## h-BN (P63/mmc), Be on B's site next to C on N's site, at the measured lattice, charge +1, spin 1/2, about Cs symmetry, nucleus: B with 3 N at 1.44 to 1.46 Å, 1.46 Å from the atom with the most spin, mean of 2 alike, the lower in isotropic coupling's size of 2 such
r2SCAN on HSE06 geometries results
nuclear quadrupole coupling constant of ¹¹B: 3.75 MHz
Voronoi spin population of the atom: 0.002 electrons